Calculated properties

formula, space group, system, functional, remark, result
CuSbTe, No. 12, (100) face, RPBE, -, oxygen adsorption energy calculated with the RPBE functional 1.44 eV
Sc2NiSi3, P21/m, -, r²SCAN, -, volume per atom 15 A^3/atom
Fe2Ge3O8, No. 186, -, HSE06, -, maximum on-site magnetic moment 3.45 μB; saturation magnetisation μ_0M_s 0.00 T; energy by which FM order is favored over the best competing order -6 meV per magnetic atom
TaGa2, No. 63, -, r²SCAN, -, shear modulus G 97 GPa; E 241 GPa
Zr4BN3, No. 63, -, r2SCAN+rVV10, -, net magnetization 0.0 μB per atom
Nb8Rh23Ag, No. 123, -, r²SCAN, -, volume per atom 15 A^3/atom
LiSc2Os, No. 225, (331) face, r2SCAN+rVV10, -, E_surf 1.6 J/m^2
LuMoO4, No. 2, -, HSE06, -, formation energy per atom -2.6 eV/atom
Al2Si2O7, No. 12, (110) face, r²SCAN, -, ionization potential 8.2 eV
Ca8Mg8(AsO4)7(SeO4)F8, C2, -, r2SCANh, the magnetic order is undecided, net magnetization 0.0 μB per atom
Sr2Sc2O5, No. 55, -, r²SCAN, -, shear modulus G 45 GPa; E 118 GPa
CeNb2N4, Pnma, -, r²SCAN, -, bulk modulus B 223 GPa
Na3AgSe2, Ibam, -, DD-r2SCANH with spin-orbit coupling, -, theoretical E_gap 3.7 eV
InSb-IV, Cmcm, (001) surface, r²SCAN, "on the second side of (001), O next to In, H to Sb", kinetic barrier to dissociation of surface-bound H2O with the r2SCAN meta-GGA 1.35 eV; H2O dissociation barrier starting from the gas-phase molecule at the r2SCAN level 1.00 eV; final-state energy for H2O dissociation onto adjacent sites (r2SCAN) 0.95 eV; H2O dissociation TS energy (r2SCAN) 0.997 eV
Li3LaP2, P-3m1, -, r²SCAN, -, bulk modulus B 59 GPa
In18TiMo2O36, No. 1, -, r²SCAN, -, ρ_calc 6.81 g cm⁻³; energy relative to competing phases 70 meV/atom; atomisation energy per atom 4.70 eV/atom
ordered In1.75Al0.25Se5, No. 8, -, r2SCAN+rVV10, -, net magnetization 0.0 μB per atom
ordered Hf0.75Zr0.25C, No. 221, -, r²SCAN, -, shear modulus G 189 GPa; E 449 GPa
LaMgNi8B2, No. 191, "(10-11) face, without spin polarization", r²SCAN, -, WF 4.3 eV
PdSi64, P-43m, (211) surface, r²SCAN, may be polar, E_surf 1.5 J/m^2
Zr2CoNi6, No. 12, -, r²SCAN, -, shear modulus G 76 GPa; E 200 GPa
Zn2SiTe4, No. 121, -, r2SCAN+rVV10, -, ρ_calc 5.33 g cm⁻³; energy relative to competing phases 13 meV/atom; atomisation energy per atom 2.93 eV/atom
ScCuIn2, No. 139, -, r2SCAN+rVV10, -, formation energy per atom -0.4 eV/atom
HgZn2S3, No. 43, -, G0W0 with spin-orbit coupling, -, theoretical E_gap 2.3 eV
Fe5Co, No. 65, "double counting: fixed, kelvin: 600", "r2SCAN+DMFT at 600 K with a fixed double counting, paramagnetic", -, gap in the paramagnetic DMFT spectral function 0.0 eV; largest long-lived local moment along one axis in paramagnetic DMFT 2.07 μB; largest instantaneous local magnetic moment along one axis from DMFT 2.48 μB
Ti3NbIr2, No. 65, -, r²SCAN, -, elongation of the Wulff polyhedron 1.03; equilibrium crystal shape (ECS) flatness 1.01; surface energy weighted by Wulff facet area fractions 2.45 J/m^2; 5 nm particle formation energy -0.442 eV/atom; degree of sphericity of the equilibrium crystal habit 0.95
FeSn(BO3)2, R-3, -, HSE06, -, volume per atom 10 A^3/atom
Sr3Ga3SbSi2O14, No. 150, Ga self-interstitial, a hydrogen-like model (on r2SCAN's band mass), a hydrogen-like estimate, depth of the donor charge transition level from the CBM 0.04 eV
YAu2Si2, I4/mmm, -, LDA, -, volume per atom 18 A^3/atom
Sr4Al6O12Se, I-43m, (100) surface, r²SCAN, perhaps lowered by a distortion, E_surf 1.6 J/m^2
Y2Cu2Cd, No. 127, -, r²SCAN, -, volume per atom 21 A^3/atom
MgMo2O7, No. 14, interstitial Na, "the study of a defect (r2SCAN, against HSE06's band edges, with one trapped carrier's self-interaction removed)", -, "defect formation energy E_f (EF at midgap, most favorable chemical potentials) 0.13 eV; formation energy of interstitial Na at mid-gap, referenced to elemental Na -3.11 eV"